First-principles data

With GGA-PBEsol, we obtain for Sr2PdAuN (space group P4/mmm, No. 123) (on the lattice of Sr2PdCuN) a product of resistivity and electron mean free path along the c direction of 15.70 10⁻¹⁶ Ω m². With r²SCAN, we obtain for Ru2AuAl3 (space group P4/mmm, No. 123) (on the lattice of Ru2CuAl3) a product of resistivity and electron mean free path along the c direction of 23.49 10⁻¹⁶ Ω m². With r²SCAN, we obtain for Ag2CuIn (space group P4/mmm) a product of resistivity and electron mean free path along the c direction of 9.704 10⁻¹⁶ Ω m². With GGA-PBEsol, we obtain for NbTiGe (space group I4/mmm, No. 139) (on the lattice of NbNiGe) a product of resistivity and electron mean free path along the c direction of 12.35 10⁻¹⁶ Ω m².